First-principles data

Compound	Symmetry	System	Method	Remark	Work function [eV]	experimental value
gallium phosphide(0001)	R-3m, no. 166	12.7 Å slab	PBEsol+D3	-	4.30	GaP (F-43m): work function = 4.8 eV
intermetallic CaIrSn(100)	P4/nmm, no. 129	6.6 Å slab	DFT (r2SCAN)	-	3.42	-
titanium zirconium molybdenum telluride (Ti₂ZrMoTe₈)	-	V_Ti⁰ defect in a sheet, calculated in a cell of 24 atoms	DFT-PBEsol	not the ground state	4.87	-
Sn₄PSe₃(100)	I4/mmm, no. 139	8.7 Å slab	DFT-PBEsol	-	4.33	-